DFT results

Within GGA-PBEsol, a nanosheet of Bi2Te3 is found to have an ionization potential of 5.40 eV.
Within HSE06@PBE, a nanosheet of SnSeS (+3% in-plane biaxial strain) is found to have an ionization potential of 6.83 eV.
Within r²SCAN, a nanosheet of ZrHfS4 (uniaxial strain of +1.2% parallel to the shortest primitive vector) is found to have an ionization potential of 6.78 eV.
A nanosheet of CrOCl was studied in WC, where its ionization potential equals 5.63 eV.
A nanosheet of GeSSe was studied in HSE (remark: doubtful: the step to a band edge, which was taken from another method's bands, may not hold here), where its ionization potential equals 6.34 eV.
Within MS2, a sheet of InS (+0.75% biaxial strain in its plane) is found to have an ionization potential of 6.54 eV.
Within DFT-LDA, a nanosheet of Mo2SeS3 (remark: doubtful) is found to have an ionization potential of 5.79 eV.
Within HSE06@PBE, a sheet of Hf2N2FBr (remark: doubtful) is found to have an ionization potential of 7.24 eV.
A nanosheet of ReVS4 (uniaxial strain of +4.5% parallel to the shortest primitive vector) was studied in DFT-LDA, where its ionization potential equals 5.86 eV.
A nanosheet of GeC (uniaxial strain of -0.8% parallel to the shortest primitive vector) was studied in MS2, where its ionization potential equals 4.92 eV.
A sheet of W2MoS5Se was studied in GGA-PBEsol (remark: doubtful), where its ionization potential equals 5.86 eV.
A nanosheet of GaSbBr6 (+3% in-plane biaxial strain) was studied in HSE06@PBE, where its ionization potential equals 7.37 eV.
A nanosheet of GeSe (+1% in-plane biaxial strain) was studied in PW91, where its ionization potential equals 4.88 eV.
Within GGA-PBE, a nanosheet of BiSbSeTe2 (+2% in-plane biaxial strain) is found to have an ionization potential of 5.31 eV.
A nanosheet of Pb2Zn3SiCl18 was studied in r²SCAN, where its ionization potential equals 8.07 eV.
Within GGA-PBEsol, a nanosheet of In3Se2S is found to have an ionization potential of 6.06 eV.
A sheet of BiNbS2Se2 (+1.5% biaxial strain in its plane) was studied in GGA-PBE, where its ionization potential equals 5.82 eV.
Within HSEsol, a nanosheet of As4Se4BrClI2 (uniaxial strain of +2.25% parallel to the shortest primitive vector) is found to have an ionization potential of 5.92 eV.
Within GGA-PBE, a sheet of BiSbS3 (+6% biaxial strain in its plane) (remark: doubtful) is found to have an ionization potential of 6.31 eV.
A sheet of Hf6S10TeSe was studied in PW91 (remark: doubtful), where its ionization potential equals 5.90 eV.
Within HSE, a nanosheet of CdI2 is found to have an ionization potential of 7.07 eV.
Within GGA-PBE, a sheet of WMoTe4 is found to have an ionization potential of 4.77 eV.
Within GGA-PBE, a nanosheet of SnGeSb4Te8 (uniaxial strain ε_yy = -0.8%, y in-plane and ⊥ shortest lattice vector) (remark: doubtful) is found to have an ionization potential of 5.05 eV.
Within GGA-PBE, a nanosheet of Bi2Te2S (uniaxial strain of +3.6% parallel to the shortest primitive vector) is found to have an ionization potential of 5.53 eV.